isolated neutral Au–Bi atom pair, lowest electronic state found, head-on collision, vs. center-of-mass energy
functional: scalar-relativistic MP2
remark: not checked against measurements; lacks spin-orbit coupling, which matters here
internuclear separation at closest approach for E = 1 eV: 2.048 Å
internuclear separation at closest approach for E = 3 eV: 1.962 Å
internuclear separation at closest approach for E = 10 eV: 1.797 Å
internuclear separation at closest approach for E = 30 eV: 1.588 Å
internuclear separation at closest approach for E = 100 eV: 1.326 Å

isolated neutral K–Kr atom pair, lowest electronic state found, head-on collision, vs. center-of-mass energy
functional: scalar-relativistic r2SCAN
remark: not checked against measurements
internuclear separation at closest approach for E = 1000 eV: 0.542 Å
internuclear separation at closest approach for E = 3000 eV: 0.3693 Å

isolated neutral Tc–Os atom pair, lowest electronic state found, head-on collision, vs. center-of-mass energy
functional: scalar-relativistic ωB97M-V
remark: not checked against measurements
internuclear separation at closest approach for E = 300 eV: 0.948 Å
internuclear separation at closest approach for E = 1000 eV: 0.722 Å
internuclear separation at closest approach for E = 3000 eV: 0.530 Å

isolated neutral He–W atom pair, lowest electronic state found, head-on collision, vs. center-of-mass energy
functional: scalar-relativistic MP2
remark: not checked against measurements; lacks spin-orbit coupling, which matters here
internuclear separation at closest approach for E = 1 eV: 1.817 Å
internuclear separation at closest approach for E = 3 eV: 1.460 Å
internuclear separation at closest approach for E = 10 eV: 1.161 Å
internuclear separation at closest approach for E = 30 eV: 0.918 Å
internuclear separation at closest approach for E = 100 eV: 0.664 Å

isolated neutral Cd–Ba atom pair, lowest electronic state found, head-on collision, vs. center-of-mass energy
functional: scalar-relativistic MP2
remark: not checked against measurements
internuclear separation at closest approach for E = 1 eV: 2.837 Å
internuclear separation at closest approach for E = 3 eV: 2.390 Å
internuclear separation at closest approach for E = 10 eV: 1.933 Å
internuclear separation at closest approach for E = 30 eV: 1.587 Å
internuclear separation at closest approach for E = 100 eV: 1.258 Å
internuclear separation at closest approach for E = 300 eV: 0.999 Å

an isolated pair of neutral Mn and Pd atoms, lowest electronic state found, head-on collision, by centre-of-mass energy
functional: scalar-relativistic LDA
remark: not checked against measurements
internuclear separation at closest approach for E = 1 eV: 1.681 Å
internuclear separation at closest approach for E = 3 eV: 1.613 Å
internuclear separation at closest approach for E = 10 eV: 1.467 Å
internuclear separation at closest approach for E = 30 eV: 1.262 Å
internuclear separation at closest approach for E = 100 eV: 1.023 Å
internuclear separation at closest approach for E = 300 eV: 0.807 Å

isolated neutral Ca–Ni atom pair, lowest electronic state found, head-on collision, vs. center-of-mass energy
functional: scalar-relativistic Hartree-Fock
remark: not checked against measurements
internuclear separation at closest approach for E = 10 eV: 1.532 Å
internuclear separation at closest approach for E = 30 eV: 1.196 Å
internuclear separation at closest approach for E = 100 eV: 0.915 Å
internuclear separation at closest approach for E = 300 eV: 0.700 Å
internuclear separation at closest approach for E = 1000 eV: 0.508 Å
internuclear separation at closest approach for E = 3000 eV: 0.3397 Å

an isolated pair of neutral Y and In atoms, lowest electronic state found, head-on collision, by centre-of-mass energy
functional: scalar-relativistic LDA
remark: not checked against measurements
internuclear separation at closest approach for E = 1000 eV: 0.690 Å
internuclear separation at closest approach for E = 3000 eV: 0.4863 Å

an isolated pair of neutral H and Cl atoms, lowest electronic state found, head-on collision, by centre-of-mass energy
functional: scalar-relativistic MP2
remark: not checked against measurements
internuclear separation at closest approach for E = 1000 eV: 0.1214 Å
internuclear separation at closest approach for E = 3000 eV: 0.0567 Å

an isolated pair of neutral P and Pb atoms, lowest electronic state found, head-on collision, by centre-of-mass energy
functional: scalar-relativistic PBE0
remark: not checked against measurements; lacks spin-orbit coupling, which matters here
internuclear separation at closest approach for E = 1 eV: 1.849 Å
internuclear separation at closest approach for E = 3 eV: 1.764 Å
internuclear separation at closest approach for E = 10 eV: 1.595 Å
internuclear separation at closest approach for E = 30 eV: 1.371 Å
internuclear separation at closest approach for E = 100 eV: 1.087 Å

pair of neutral Co atoms in vacuum, lowest electronic state found, head-on collision, vs. center-of-mass energy
functional: scalar-relativistic PBE0
remark: not checked against measurements
internuclear separation at closest approach for E = 1000 eV: 0.520 Å
internuclear separation at closest approach for E = 3000 eV: 0.3693 Å

isolated neutral Ge–Au atom pair, lowest electronic state found, head-on collision, vs. center-of-mass energy
functional: scalar-relativistic LDA
remark: not checked against measurements
internuclear separation at closest approach for E = 1 eV: 1.760 Å
internuclear separation at closest approach for E = 3 eV: 1.700 Å
internuclear separation at closest approach for E = 10 eV: 1.568 Å
internuclear separation at closest approach for E = 30 eV: 1.385 Å
internuclear separation at closest approach for E = 100 eV: 1.146 Å
internuclear separation at closest approach for E = 300 eV: 0.915 Å

an isolated pair of neutral Al and Ni atoms, lowest electronic state found, head-on collision, by centre-of-mass energy
functional: scalar-relativistic CCSD(T)
remark: not checked against measurements; less sure, as one determinant describes the pair poorly
internuclear separation at closest approach for E = 100 eV: 0.874 Å

isolated neutral Li–Re atom pair, lowest electronic state found, head-on collision, vs. center-of-mass energy
functional: scalar-relativistic CCSD(T)
remark: not checked against measurements
internuclear separation at closest approach for E = 300 eV: 0.534 Å
internuclear separation at closest approach for E = 1000 eV: 0.350 Å
internuclear separation at closest approach for E = 3000 eV: 0.2197 Å

isolated neutral Na–Ga atom pair, lowest electronic state found, head-on collision, vs. center-of-mass energy
functional: scalar-relativistic MP2
remark: not checked against measurements
internuclear separation at closest approach for E = 1000 eV: 0.4383 Å
internuclear separation at closest approach for E = 3000 eV: 0.2887 Å

isolated neutral Ga–Kr atom pair, lowest electronic state found, head-on collision, vs. center-of-mass energy
functional: scalar-relativistic Hartree-Fock
remark: not checked against measurements
internuclear separation at closest approach for E = 1000 eV: 0.603 Å
internuclear separation at closest approach for E = 3000 eV: 0.4191 Å

isolated neutral Si–In atom pair, lowest electronic state found, head-on collision, vs. center-of-mass energy
functional: scalar-relativistic LDA
remark: not checked against measurements
internuclear separation at closest approach for E = 1000 eV: 0.543 Å
internuclear separation at closest approach for E = 3000 eV: 0.3685 Å

isolated neutral Xe–Bi atom pair, lowest electronic state found, head-on collision, vs. center-of-mass energy
functional: scalar-relativistic ωB97M-V
remark: not checked against measurements
internuclear separation at closest approach for E = 300 eV: 1.071 Å
internuclear separation at closest approach for E = 1000 eV: 0.798 Å
internuclear separation at closest approach for E = 3000 eV: 0.583 Å

isolated neutral In–La atom pair, lowest electronic state found, head-on collision, vs. center-of-mass energy
functional: scalar-relativistic CCSD(T)
remark: not checked against measurements
internuclear separation at closest approach for E = 1000 eV: 0.738 Å
internuclear separation at closest approach for E = 3000 eV: 0.532 Å

isolated neutral Ar–Pt atom pair, lowest electronic state found, head-on collision, vs. center-of-mass energy
functional: scalar-relativistic r2SCAN
remark: not checked against measurements; lacks spin-orbit coupling, which matters here
internuclear separation at closest approach for E = 1 eV: 1.949 Å
internuclear separation at closest approach for E = 3 eV: 1.781 Å
internuclear separation at closest approach for E = 10 eV: 1.566 Å
internuclear separation at closest approach for E = 30 eV: 1.340 Å
internuclear separation at closest approach for E = 100 eV: 1.075 Å

isolated neutral Ne–Te atom pair, lowest electronic state found, head-on collision, vs. center-of-mass energy
functional: scalar-relativistic ωB97M-V
remark: not checked against measurements
internuclear separation at closest approach for E = 1000 eV: 0.502 Å
internuclear separation at closest approach for E = 3000 eV: 0.3333 Å

isolated neutral Ag–Pb atom pair, lowest electronic state found, head-on collision, vs. center-of-mass energy
functional: scalar-relativistic ωB97M-V
remark: not checked against measurements; lacks spin-orbit coupling, which matters here
internuclear separation at closest approach for E = 1 eV: 2.106 Å
internuclear separation at closest approach for E = 3 eV: 1.991 Å
internuclear separation at closest approach for E = 10 eV: 1.788 Å
internuclear separation at closest approach for E = 30 eV: 1.555 Å
internuclear separation at closest approach for E = 100 eV: 1.279 Å

isolated neutral Nb–Sn atom pair, lowest electronic state found, head-on collision, vs. center-of-mass energy
functional: scalar-relativistic ωB97M-V
remark: not checked against measurements
internuclear separation at closest approach for E = 1 eV: 2.069 Å
internuclear separation at closest approach for E = 3 eV: 1.958 Å
internuclear separation at closest approach for E = 10 eV: 1.758 Å
internuclear separation at closest approach for E = 30 eV: 1.508 Å
internuclear separation at closest approach for E = 100 eV: 1.211 Å
internuclear separation at closest approach for E = 300 eV: 0.944 Å

isolated neutral Ba–Pt atom pair, lowest electronic state found, head-on collision, vs. center-of-mass energy
functional: scalar-relativistic ωB97M-V
remark: not checked against measurements
internuclear separation at closest approach for E = 300 eV: 1.026 Å
internuclear separation at closest approach for E = 1000 eV: 0.775 Å
internuclear separation at closest approach for E = 3000 eV: 0.571 Å

an isolated pair of neutral Co and Au atoms, lowest electronic state found, head-on collision, by centre-of-mass energy
functional: scalar-relativistic r2SCAN
remark: not checked against measurements; r2SCAN's free Co atom has a configuration that isn't the lowest in CCSD(T)
internuclear separation at closest approach for E = 1 eV: 1.827 Å
internuclear separation at closest approach for E = 3 eV: 1.742 Å
internuclear separation at closest approach for E = 10 eV: 1.576 Å
internuclear separation at closest approach for E = 30 eV: 1.361 Å
internuclear separation at closest approach for E = 100 eV: 1.102 Å

an isolated pair of neutral Tc and Pd atoms, lowest electronic state found, head-on collision, by centre-of-mass energy
functional: scalar-relativistic r2SCAN
remark: not checked against measurements
internuclear separation at closest approach for E = 1000 eV: 0.691 Å
internuclear separation at closest approach for E = 3000 eV: 0.491 Å

isolated neutral Zn–Rh atom pair, lowest electronic state found, head-on collision, vs. center-of-mass energy
functional: scalar-relativistic Hartree-Fock
remark: not checked against measurements
internuclear separation at closest approach for E = 1 eV: 2.161 Å
internuclear separation at closest approach for E = 3 eV: 1.920 Å
internuclear separation at closest approach for E = 10 eV: 1.629 Å
internuclear separation at closest approach for E = 30 eV: 1.362 Å
internuclear separation at closest approach for E = 100 eV: 1.078 Å
internuclear separation at closest approach for E = 300 eV: 0.836 Å

isolated neutral B–Ga atom pair, lowest electronic state found, head-on collision, vs. center-of-mass energy
functional: scalar-relativistic PBE0
remark: not checked against measurements
internuclear separation at closest approach for E = 1000 eV: 0.3322 Å
internuclear separation at closest approach for E = 3000 eV: 0.2029 Å

isolated neutral H–S atom pair, lowest electronic state found, head-on collision, vs. center-of-mass energy
functional: scalar-relativistic MP2
remark: not checked against measurements
internuclear separation at closest approach for E = 1000 eV: 0.1177 Å
internuclear separation at closest approach for E = 3000 eV: 0.0543 Å

isolated neutral Al–Ru atom pair, lowest electronic state found, head-on collision, vs. center-of-mass energy
functional: scalar-relativistic PBE0
remark: not checked against measurements
internuclear separation at closest approach for E = 1 eV: 1.714 Å
internuclear separation at closest approach for E = 3 eV: 1.627 Å
internuclear separation at closest approach for E = 10 eV: 1.457 Å
internuclear separation at closest approach for E = 30 eV: 1.244 Å
internuclear separation at closest approach for E = 100 eV: 0.988 Å
internuclear separation at closest approach for E = 300 eV: 0.748 Å

isolated neutral Be–P atom pair, lowest electronic state found, head-on collision, vs. center-of-mass energy
functional: scalar-relativistic Hartree-Fock
remark: not checked against measurements
internuclear separation at closest approach for E = 1000 eV: 0.2503 Å
internuclear separation at closest approach for E = 3000 eV: 0.1325 Å

an isolated pair of neutral Ge and Br atoms, lowest electronic state found, head-on collision, by centre-of-mass energy
functional: scalar-relativistic Hartree-Fock
remark: not checked against measurements
internuclear separation at closest approach for E = 1 eV: 1.832 Å
internuclear separation at closest approach for E = 3 eV: 1.745 Å
internuclear separation at closest approach for E = 10 eV: 1.569 Å
internuclear separation at closest approach for E = 30 eV: 1.344 Å
internuclear separation at closest approach for E = 100 eV: 1.057 Å
internuclear separation at closest approach for E = 300 eV: 0.818 Å